Calculated properties

GeSi2N4 in P21/m, +1.6% biaxial strain in the (001) plane | HSE06@PBE | computed minimum direct band gap: 5.014 eV